Simulation summary

| Compound | Symmetry | Case | Method | Remark | Specific surface energy [J/m^2] |
|---|---|---|---|---|---|
| Pt2NiCuAl6(11-20) | P3m1, trigonal | 4.1 Å thick film | DFT-LDA | doubtful: it includes the strain energy of another functional's geometry | 1.81 |
| Ta2Ni5(010) | Ibam, orthorhombic | 10.9 Å thick film | MS0 | doubtful: it includes the strain energy of another functional's geometry | 2.61 |
| YbPt3(111) | Pm-3m, cubic | 9.3 Å thick film | SOGGA | doubtful: it includes the strain energy of another functional's geometry | 1.77 |
| Au2Cu2SnSb(100) | I4mm, tetragonal | 4.2 Å thick film | HSE06 hybrid DFT | doubtful: it includes the strain energy of another functional's geometry | 0.63 |
| TaW6(001) | I4/mmm, tetragonal | 11.1 Å thick film | r2SCAN meta-GGA | - | 4.61 |
| Ru4FeGa5(110) | P4/mmm, tetragonal | 8.4 Å thick film | HSE06 hybrid DFT | doubtful: it includes the strain energy of another functional's geometry | 1.63 |
| RhPt3In | Cmcm | (001) surface, 7.9 Å film | HSE12 | doubtful: it includes the strain energy of another functional's geometry | 1.85 |
| LuFe4Ge2(100) | P42/mnm, tetragonal | 10.5 Å thick film | r2SCAN meta-GGA | doubtful: it includes the strain energy of another functional's geometry | 1.86 |